{"compound": "HfGeO4", "space_group": "I-4m2", "method": "PBEsol", "elastic constant C33 [GPa]": 262.7, "elastic constant C44 [GPa]": 45.22, "Poisson's ratio (Hill average)": 0.354, "longitudinal speed of sound in a polycrystal [km/s]": 6.120, "transverse speed of sound in a polycrystal [km/s]": 2.909, "elastic Debye temperature [K]": 423.1}
{"compound": "RbKAg2Se2", "space_group": "No. 99", "method": "PBEsol+D3(BJ)-ATM", "elastic constant C33 [GPa]": 56.73, "elastic constant C44 [GPa]": 9.62, "Poisson's ratio (Hill average)": 0.322, "longitudinal speed of sound in a polycrystal [km/s]": 3.171, "transverse speed of sound in a polycrystal [km/s]": 1.625, "elastic Debye temperature [K]": 186.4}
{"compound": "SrMgAuSi2", "space_group": "No. 119", "method": "PBEsol", "elastic constant C33 [GPa]": 151.5, "elastic constant C44 [GPa]": 61.39, "Drude plasma energy (mean over directions) [eV]": 4.496, "Drude plasma energy (in the basal plane) [eV]": 4.653, "Drude plasma energy (along c) [eV]": 4.164, "resistivity times mean free path, ρλ (mean over directions) [10⁻¹⁶ Ω m²]": 19.92}
{"compound": "Ga4C3", "space_group": "No. 166", "method": "PBEsol", "elastic constant C33 [GPa]": 260.5, "elastic constant C44 [GPa]": 90.03, "Poisson's ratio (Hill average)": 0.219, "longitudinal speed of sound in a polycrystal [km/s]": 6.825, "transverse speed of sound in a polycrystal [km/s]": 4.096, "elastic Debye temperature [K]": 585.1}
{"compound": "HfTaCSb", "space_group": "No. 187", "method": "PBEsol", "elastic constant C33 [GPa]": 295.8, "elastic constant C44 [GPa]": 127.9, "Poisson's ratio (Hill average)": 0.284, "longitudinal speed of sound in a polycrystal [km/s]": 4.787, "transverse speed of sound in a polycrystal [km/s]": 2.630, "elastic Debye temperature [K]": 345.4}
{"compound": "Ti3Pt2CoAl3", "space_group": "No. 189", "method": "HISS", "elastic constant C33 [GPa]": 263.6, "elastic constant C44 [GPa]": 111.5, "Poisson's ratio (Hill average)": 0.278, "longitudinal speed of sound in a polycrystal [km/s]": 6.118, "transverse speed of sound in a polycrystal [km/s]": 3.396, "elastic Debye temperature [K]": 458.8}
{"compound": "HfZrSi", "space_group": "No. 129", "method": "HISS", "elastic constant C33 [GPa]": 322.1, "elastic constant C44 [GPa]": 89.37, "Poisson's ratio (Hill average)": 0.281}
{"compound": "CaNi3B", "space_group": "No. 99", "method": "PBEsol", "elastic constant C33 [GPa]": 214.1, "elastic constant C44 [GPa]": 43.01, "Poisson's ratio (Hill average)": 0.340, "longitudinal speed of sound in a polycrystal [km/s]": 5.893, "transverse speed of sound in a polycrystal [km/s]": 2.901, "elastic Debye temperature [K]": 420.8}
{"compound": "Pb2Zn2BiSbF2", "space_group": "No. 99", "method": "PBEsol", "elastic constant C33 [GPa]": 61.08, "elastic constant C44 [GPa]": 8.12, "Poisson's ratio (Hill average)": 0.389, "longitudinal speed of sound in a polycrystal [km/s]": 2.842, "transverse speed of sound in a polycrystal [km/s]": 1.213, "elastic Debye temperature [K]": 146.4}
{"compound": "CsCaLaI6", "space_group": "No. 149", "method": "PBEsol", "elastic constant C33 [GPa]": 4.46, "elastic constant C44 [GPa]": 3.64, "Poisson's ratio (Hill average)": 0.334, "longitudinal speed of sound in a polycrystal [km/s]": 1.592, "transverse speed of sound in a polycrystal [km/s]": 0.795, "elastic Debye temperature [K]": 71.29}
{"compound": "CaIn2P2", "space_group": "R-3m", "method": "r2SCAN", "elastic constant C33 [GPa]": 113.7, "elastic constant C44 [GPa]": 34.70, "Poisson's ratio (Hill average)": 0.233, "longitudinal speed of sound in a polycrystal [km/s]": 5.038, "transverse speed of sound in a polycrystal [km/s]": 2.972, "elastic Debye temperature [K]": 335.9}
{"compound": "LaRh2AsP", "space_group": "No. 107", "method": "PBEsol", "elastic constant C33 [GPa]": 101.6, "elastic constant C44 [GPa]": 32.65, "Drude plasma energy (mean over directions) [eV]": 4.183, "Drude plasma energy (in the basal plane) [eV]": 3.798, "Drude plasma energy (along c) [eV]": 4.863, "resistivity times mean free path, ρλ (mean over directions) [10⁻¹⁶ Ω m²]": 11.87}
{"compound": "ReNi8", "space_group": "I4/mmm", "method": "PBEsol", "elastic constant C33 [GPa]": 346.5, "elastic constant C44 [GPa]": 152.6, "Poisson's ratio (Hill average)": 0.310, "longitudinal speed of sound in a polycrystal [km/s]": 5.957, "transverse speed of sound in a polycrystal [km/s]": 3.124, "elastic Debye temperature [K]": 470.9}
{"compound": "V2Cu3Ir3", "space_group": "No. 187", "method": "PBEsol", "elastic constant C33 [GPa]": 467.7, "elastic constant C44 [GPa]": 91.17, "Poisson's ratio (Hill average)": 0.304, "longitudinal speed of sound in a polycrystal [km/s]": 5.510, "transverse speed of sound in a polycrystal [km/s]": 2.922, "elastic Debye temperature [K]": 415.3}
{"compound": "ZrTi2S3Se3", "space_group": "No. 156", "method": "rVV10", "elastic constant C33 [GPa]": 42.62, "elastic constant C44 [GPa]": 11.49, "Poisson's ratio (Hill average)": 0.247}
{"compound": "SrCuSn3", "space_group": "No. 107", "method": "PBEsol", "elastic constant C33 [GPa]": 89.46, "elastic constant C44 [GPa]": 19.90, "Drude plasma energy (mean over directions) [eV]": 5.110, "Drude plasma energy (in the basal plane) [eV]": 6.019, "Drude plasma energy (along c) [eV]": 2.428, "resistivity times mean free path, ρλ (mean over directions) [10⁻¹⁶ Ω m²]": 18.73}
{"compound": "Zr4AgAl3", "space_group": "No. 139", "method": "PBEsol", "elastic constant C33 [GPa]": 167.2, "elastic constant C44 [GPa]": 85.80, "Poisson's ratio (Hill average)": 0.341, "longitudinal speed of sound in a polycrystal [km/s]": 5.189, "transverse speed of sound in a polycrystal [km/s]": 2.548, "elastic Debye temperature [K]": 320.4}
{"compound": "LaHI2", "space_group": "No. 194", "method": "optB88-vdW", "elastic constant C33 [GPa]": 30.30, "elastic constant C44 [GPa]": 7.76, "Poisson's ratio (Hill average)": 0.250}
{"compound": "YHfAs", "space_group": "P4/nmm", "method": "HSE06", "elastic constant C33 [GPa]": 197.1, "elastic constant C44 [GPa]": 64.62, "Poisson's ratio (Hill average)": 0.253, "longitudinal speed of sound in a polycrystal [km/s]": 4.602, "transverse speed of sound in a polycrystal [km/s]": 2.648, "elastic Debye temperature [K]": 312.7}
{"compound": "MgSc3Pt2", "space_group": "No. 123", "method": "HSE06", "elastic constant C33 [GPa]": 99.96, "elastic constant C44 [GPa]": 57.70, "Poisson's ratio (Hill average)": 0.263, "longitudinal speed of sound in a polycrystal [km/s]": 4.476, "transverse speed of sound in a polycrystal [km/s]": 2.538, "elastic Debye temperature [K]": 313.4}
{"compound": "BaCaZnAu2", "space_group": "No. 119", "method": "PBEsol", "elastic constant C33 [GPa]": 75.75, "elastic constant C44 [GPa]": 8.92, "Drude plasma energy (mean over directions) [eV]": 3.978, "Drude plasma energy (in the basal plane) [eV]": 3.789, "Drude plasma energy (along c) [eV]": 4.330, "resistivity times mean free path, ρλ (mean over directions) [10⁻¹⁶ Ω m²]": 16.73}
{"compound": "ScZr2MgN", "space_group": "No. 123", "method": "HSE06", "elastic constant C33 [GPa]": 209.3, "elastic constant C44 [GPa]": 93.43, "Poisson's ratio (Hill average)": 0.210, "longitudinal speed of sound in a polycrystal [km/s]": 7.077, "transverse speed of sound in a polycrystal [km/s]": 4.289, "elastic Debye temperature [K]": 537.0}
{"compound": "HfZrGe2As2", "space_group": "No. 99", "method": "PBEsol", "elastic constant C33 [GPa]": 238.6, "elastic constant C44 [GPa]": 55.79, "Poisson's ratio (Hill average)": 0.239, "longitudinal speed of sound in a polycrystal [km/s]": 5.144, "transverse speed of sound in a polycrystal [km/s]": 3.011, "elastic Debye temperature [K]": 377.9}
{"compound": "RuCo2Ga3", "space_group": "P4/mmm", "method": "HSE06", "elastic constant C33 [GPa]": 350.3, "elastic constant C44 [GPa]": 110.5, "Poisson's ratio (Hill average)": 0.276, "longitudinal speed of sound in a polycrystal [km/s]": 6.010, "transverse speed of sound in a polycrystal [km/s]": 3.342, "elastic Debye temperature [K]": 481.5}
{"compound": "NbRu4Zn2Ge", "space_group": "No. 123", "method": "PBEsol", "elastic constant C33 [GPa]": 340.8, "elastic constant C44 [GPa]": 117.2, "Poisson's ratio (Hill average)": 0.317, "longitudinal speed of sound in a polycrystal [km/s]": 5.929, "transverse speed of sound in a polycrystal [km/s]": 3.068, "elastic Debye temperature [K]": 427.1}
{"compound": "Nb2Fe", "space_group": "No. 140", "method": "PBEsol", "elastic constant C33 [GPa]": 308.5, "elastic constant C44 [GPa]": 53.87, "Poisson's ratio (Hill average)": 0.378, "longitudinal speed of sound in a polycrystal [km/s]": 5.721, "transverse speed of sound in a polycrystal [km/s]": 2.533, "elastic Debye temperature [K]": 343.6}
{"compound": "CaCsSCl", "space_group": "No. 160", "method": "rVV10", "elastic constant C33 [GPa]": 61.30, "elastic constant C44 [GPa]": 16.20, "Poisson's ratio (Hill average)": 0.285, "longitudinal speed of sound in a polycrystal [km/s]": 3.968, "transverse speed of sound in a polycrystal [km/s]": 2.177, "elastic Debye temperature [K]": 230.9}
{"compound": "TaWVC3", "space_group": "No. 146", "method": "PBEsol", "elastic constant C33 [GPa]": 810.4, "elastic constant C44 [GPa]": 148.5, "Drude plasma energy (mean over directions) [eV]": 4.622, "Drude plasma energy (in the basal plane) [eV]": 4.750, "Drude plasma energy (along c) [eV]": 4.352, "resistivity times mean free path, ρλ (mean over directions) [10⁻¹⁶ Ω m²]": 7.987}
{"compound": "LaIr5Al2", "space_group": "No. 139", "method": "SG4", "elastic constant C33 [GPa]": 341.2, "elastic constant C44 [GPa]": 123.7, "Poisson's ratio (Hill average)": 0.278, "longitudinal speed of sound in a polycrystal [km/s]": 4.898, "transverse speed of sound in a polycrystal [km/s]": 2.715, "elastic Debye temperature [K]": 362.7}
{"compound": "HfW3S6Te2", "space_group": "No. 156", "method": "rVV10", "elastic constant C33 [GPa]": 57.72, "elastic constant C44 [GPa]": 10.85, "Poisson's ratio (Hill average)": 0.266}
{"compound": "SrAl2S4", "space_group": "No. 97", "method": "PBEsol", "elastic constant C33 [GPa]": 126.7, "elastic constant C44 [GPa]": 25.23, "Poisson's ratio (Hill average)": 0.241, "longitudinal speed of sound in a polycrystal [km/s]": 5.106, "transverse speed of sound in a polycrystal [km/s]": 2.982, "elastic Debye temperature [K]": 347.4}
{"compound": "CdSnSeO6", "space_group": "P312", "method": "PBEsol", "elastic constant C33 [GPa]": 138.4, "elastic constant C44 [GPa]": 32.09, "Poisson's ratio (Hill average)": 0.327, "longitudinal speed of sound in a polycrystal [km/s]": 5.559, "transverse speed of sound in a polycrystal [km/s]": 2.817, "elastic Debye temperature [K]": 408.4}